Simulation summary

LDA on r2SCAN+rVV10 geometries gives a suspended 8-cation-layer-thick TiO₂ membrane cut parallel to the (100) plane of anatase (I41/amd) (under +2% biaxial strain, clean surfaces) (remark: not checked against measurements; these methods wrongly put other TiO2 phases below rutile) an energy relative to the bulk rutile (P42/mnm) phase without strain of 283.0 meV per cation and an energy of the equally strained crystal that it was cut from relative to the bulk rutile (P42/mnm) phase without strain of 8 meV per cation.